With DFT-LDA, we obtain for AlInSb2 in Pmn2_1 a formation energy of -0.13 eV/atom. With GGA-PBE, we obtain for the (110) TiZrO4 surface in Pmc2_1 (slab thickness = 7.2 Å) an ionization potential of 7.45 eV. With GGA-PBE, we obtain for a neutral Cl antisite on the Br site in a sheet of Ti2N2ClBr (24-atom simulation cell) a height between the outermost atoms of 5.375 Å, a mean outward shift of the defect site's first shell of neighbours of -0.007 Å and a largest shift of a host atom of 0.036 Å. Calculations on diaboleite (H4Pb2CuO4Cl2) with PBE+U yield a largest spin moment on one atom of 0.703 μB.